First-principles data

| crystal | symmetry | system | method | remark | result |
|---|---|---|---|---|---|
| ScRhZrRuTe2(11-20) surface | R3m | - | r2SCAN | on (11−20), C next to Ru and Zr, H to Ru and Sc | energy of CH4's fragments side by side in r2SCAN -0.45 eV |
| C15 PrPt2(100) surface | - | - | RPBE | - | adsorption energy of CH3 by RPBE 0.55 eV |
| Zr5TiGeN2Te | Pmmn | - | PBEsol | - | formation energy -1.2 eV per atom |
| Zr2N2Te | P-3m1 | - | r2SCAN+rVV10 | - | magnetic moment 0.0 μB per atom |
| MgSi2C2 | R-3m | - | r2SCAN | - | calculated band gap 0.5 eV |
| BaMg3Ga2Ge2O10Cl2 | P21/m | - | HSE06 | - | magnetic moment 0.0 μB per atom |
| Rb3Zn4GaF12 | I4mm | - | r2SCAN+rVV10 | - | magnetic moment 0.0 μB per atom |
| Zr2BeB3(12-32) surface | R-3 | - | r2SCAN | - | surface energy 3.0 J/m² |
| YMgO(100) surface | Cmce | - | r2SCAN | on the Y side of (100), next to Y | energy of H2's fragments side by side in r2SCAN -1.70 eV; transition-state energy for splitting H2 in r2SCAN 0.05 eV |
| LiScCuAl | F-43m | - | RPA on RPBE's orbitals, for r2SCAN's lowest face | - | surface energy by the RPA 1.50 J/m² |
| Ba3Sc2Cu6In2O5 | Pmm2 | - | PBEsol | - | surface energy of the lowest termination of the easiest face 0.47 J/m²; work function of the lowest termination of the easiest face 1.92 eV |
| GdAg7CdSn3Te4Se8 | P1 | - | r2SCAN | the magnetic order is undecided | magnetic moment 0.3 μB per atom |
| Mo3Ga2C(110) surface | P4132 | slab: large | r2SCAN | - | adsorption energy of C by r2SCAN 2.06 eV; adsorption energy of O by r2SCAN -0.96 eV; adsorption energy of C less that of O by r2SCAN 3.02 eV |
| LiPdAl2(111) surface | Fm-3m | - | r2SCAN | - | surface energy 1.2 J/m² |
| CsTi2W5Si14N28 | Pm | - | r2SCAN | - | Young's modulus 114 GPa |
| pyrochlore Pb2Ru2O7 | - | - | r2SCAN | with spin-orbit coupling | energy above competing phases 32 meV/atom |
| K3TlTiO2F4 | Cm | - | G0W0@r2SCAN (with r2SCAN's spin-orbit coupling added) | - | calculated least direct gap by G0W0 with spin-orbit coupling 5.26 eV; calculated excess of the least direct gap over the band gap by G0W0 with spin-orbit coupling 1.01 eV |
| Sr2CaF6 | Immm | (010) surface | r2SCAN+rVV10 | - | surface energy 0.7 J/m² |
| TlV3O6 | P21/m | - | r2SCAN | - | formation energy -2.3 eV per atom |
| Ti4Ga2C3 | P-3m1 | - | r2SCAN | - | magnetic moment 0.0 μB per atom |
| CaHfTeO6 | P312 | - | r2SCAN+rVV10 | - | density 6.08 g/cm³; energy above competing phases 39 meV/atom; cohesive energy 5.76 eV/atom |
| ZnSc2Se4 | Pnma | interstitial H | r2SCAN+rVV10, against HSE06's band edges | - | defect's donor level, below the conduction-band bottom 0.82 eV; defect's acceptor level, above the valence-band top 1.23 eV; defect's deepest level, from the nearer band edge 0.82 eV; formation energy of interstitial H⁺ at the valence-band top 0.75 eV |
| Hf7Mo9Si8 | Pm | - | r2SCAN | - | volume 16 Å³ per atom |
| ThMo6Se3S5 | R3 | - | a fit to the RPA's screening (on r2SCAN's bands) | - | inverse range of the screening 1.38 Å⁻¹ |